- cubic GaTa$_4$Se$_8$(0 0 1) surface (F$\bar{4}$3m, no. 216), 10.3 Å film: DFT (PBEsol) mean distance to the nearest neighbour 2.481 Å, distance between the film's outermost nuclei 8.154 Å, shortest distance between two atoms 2.437 Å
- ZrTiSi4 (F222), (110) surface, 6.4 Å film: DFT (PBE) mean distance to the nearest neighbour 2.505 Å, distance between the film's outermost nuclei 5.720 Å, shortest distance between two atoms 2.433 Å
- Cu2GeSe3 (Cc), (010) surface, 11.9 Å film: DFT (r2SCAN) mean distance to the nearest neighbour 2.370 Å, distance between the film's outermost nuclei 10.32 Å, shortest distance between two atoms 2.328 Å
- LiBC5 (Amm2), (010) surface, 3.8 Å film: DFT (PBE) mean distance to the nearest neighbour 1.457 Å, distance between the film's outermost nuclei 2.556 Å, shortest distance between two atoms 1.253 Å
- monoclinic MgCd$_2$Zn$_3$O$_6$(1 0 0) surface (C2, no. 5), 15.2 Å film: DFT (PBE) mean distance to the nearest neighbour 2.002 Å, distance between the film's outermost nuclei 13.51 Å, shortest distance between two atoms 1.874 Å
- orthorhombic AgCuAl$_2$(1 0 0) surface (Imm2, no. 44), 5.8 Å film: DFT (PBE) mean distance to the nearest neighbour 2.530 Å, distance between the film's outermost nuclei 5.129 Å, shortest distance between two atoms 2.497 Å
- SnMoS4 (Pmmn), sheet, 1 layer: PBE+D3(BJ) mean distance to the nearest neighbour 2.451 Å, height between the outermost atoms 3.138 Å, lattice constant a 3.299 Å, lattice constant b 6.236 Å
- Pb$_3$Bi$_2$Sb$_4$Te$_{12}$, two-dimensional structure: DFT (r2SCAN) mean distance to the nearest neighbour 3.091 Å, height between the outermost atoms 11.26 Å, lattice constant a 7.633 Å, lattice constant b 13.22 Å, mean distance from Bi to its 6 nearest neighbours 3.169 Å, mean distance from Sb to its 6 nearest neighbours 3.111 Å
- orthorhombic WCrSi$_4$(1 0 0) surface (Cmmm, no. 65), 9.0 Å film: DFT (PBE) (remark: doubtful) mean distance to the nearest neighbour 2.491 Å, distance between the film's outermost nuclei 6.874 Å, shortest distance between two atoms 2.431 Å
- tetragonal Ni$_2$Cu$_3$(1 1 0) surface (I4/mmm, no. 139), 3.5 Å film: DFT (PBEsol) mean distance to the nearest neighbour 2.389 Å, distance between the film's outermost nuclei 1.756 Å, shortest distance between two atoms 2.346 Å
- TaMoSe2S2 (Cm), sheet, 2 layers: PBE+D3(BJ) mean distance to the nearest neighbour 2.467 Å, height between the outermost atoms 9.306 Å, mean spacing of the layers 6.056 Å
- WSeTe (R3m), sheet, 3 layers: PBE+D3(BJ) mean distance to the nearest neighbour 2.605 Å, height between the outermost atoms 16.86 Å, mean spacing of the layers 6.675 Å